Computed values

tetragonal Ti3InN [No. 123], non-spin-polarized by DFT-r2SCAN → cell volume per atom 14.6 Å3/atom
BeGa2S4 [I-42m], (102) surface by DFT-r2SCAN → surface formation energy 0.63 J/m2
Ta3GaC [Cmcm], (130) surface by DFT-r2SCAN → r2SCAN-calculated energy of nondissociative adsorption of H2O -0.86 eV
CaLa12Ni6 [Im-3] by r2SCAN+rVV10 → density 6.23 g/cm³, E_compound − E_competing phases 31 meV per atom, energy of cohesion 4.50 eV/atom, N(EF) 1.29 per eV per atom
tetragonal TlCu4Se3 [No. 123] by r2SCAN+rVV10 → shear modulus 20 GPa, E-modulus 53 GPa
monoclinic VB2O4 [No. 15] by DFT-HSE06 → cell volume per atom 8.0 Å3/atom
LiLuF4 [I41/a], (112) surface by DFT-r2SCAN → surface formation energy 0.65 J/m2
BaCa2O3 [P-3m1] by DFT-r2SCAN → static dielectric constant κ 22.8